With r2SCAN on r2SCAN+rVV10 geometries, we obtain for intact adsorbed N2 on clean TiN(100) surface (coverage 0.86 × 10¹⁴ cm⁻²) a work function with the adsorbate of 2.94 eV. With r2SCAN on r2SCAN+rVV10 geometries, we obtain for intact adsorbed acetone on Ru(0001) surface with a 1/4 ML p(2×2) oxygen adlayer in hcp hollow sites (coverage 0.99 × 10¹⁴ cm⁻²) a work function with the adsorbate of 3.82 eV. With r2SCAN on r2SCAN+rVV10 geometries, we obtain for the adsorbed product of the step SiMe3(NMe2) → SiMe3* + NMe2* on adsorbate-free Cu(111) (coverage 1.14 × 10¹⁴ cm⁻²) (remark: the product may have lower forms) a work function with the adsorbate of 3.96 eV. With r2SCAN on r2SCAN+rVV10 geometries, we obtain for intact adsorbed SiH(NMe2)3 on adsorbate-free Ir(111) (coverage 0.98 × 10¹⁴ cm⁻²) (remark: at best metastable, as a reacted form is lower) a work function with the adsorbate of 3.78 eV. With r2SCAN on r2SCAN+rVV10 geometries, we obtain for reacted WCl5 (split into Cl3W (on W) and 2 × Cl (on W)) on adsorbate-free W(110) (coverage 0.88 × 10¹⁴ cm⁻²) (remark: other products may be lower) a work function with the adsorbate of 5.10 eV. Calculations on intact adsorbed MgCp2 on bare Mo(110) (coverage 0.89 per nm²) with r2SCAN on r2SCAN+rVV10 geometries (remark: partly dissociated, with a bond stretched by over 18%) yield a work function with the adsorbate of 3.50 eV. Calculations on intact adsorbed Cr(CO)6 on bare RuAl(110) (coverage 1.00 per nm²) with r2SCAN on r2SCAN+rVV10 geometries (remark: at best metastable, as a reacted form is lower) yield a work function with the adsorbate of 5.84 eV. With r2SCAN on r2SCAN+rVV10 geometries, we obtain for intact adsorbed Ta(NMe2)5 on bare CoSi2(111) slab whose topmost trilayer is Si–Co–Si (coverage 0.91 × 10¹⁴ cm⁻²) (remark: at best metastable, as a reacted form is lower) a work function with the adsorbate of 3.20 eV. With r2SCAN on r2SCAN+rVV10 geometries, we obtain for intact adsorbed SiMe3(NHSiMe3) on bare Rh(111) (coverage 1.01 per nm²) (remark: at best metastable, as a reacted form is lower) a work function with the adsorbate of 4.30 eV. With r2SCAN on r2SCAN+rVV10 geometries, we obtain for reacted AlCl3 (inserted into a surface bond) on bare C54-phase TiSi2(001) (coverage 0.64 × 10¹⁴ cm⁻²) (remark: the thin slab distorts; the surface is metastable, as it has a lower form; other products may be lower) a work function with the adsorbate of 4.27 eV. Calculations on intact adsorbed SiH3 on clean NiSi(010) surface (indexed in Pnma with b as the shortest axis) (coverage 0.89 × 10¹⁴ cm⁻²) with r2SCAN on r2SCAN+rVV10 geometries (remark: the thin slab distorts; the surface is metastable, as it has a lower form; at best metastable, as a reacted form is lower) yield a work function with the adsorbate of 4.54 eV. With r2SCAN on r2SCAN+rVV10 geometries, we obtain for reacted SiMe2Cl2 (split into C2H6ClSi (on Al and Ni) and Cl (on Al and Ni)) on clean NiAl(110) surface (coverage 1.08 × 10¹⁴ cm⁻²) (remark: other products may be lower) a work function with the adsorbate of 4.47 eV.